First-principles data

Compound, Symmetry, Theory, Calculated minimum direct band gap [eV], Calculated band gap in the presence of spin-orbit coupling [eV], Calculated lowest direct energy gap with spin–orbit effects [eV]
PbAl2SiO6, No. 15, DFT-HSE06, 5.31, 4.78, 4.84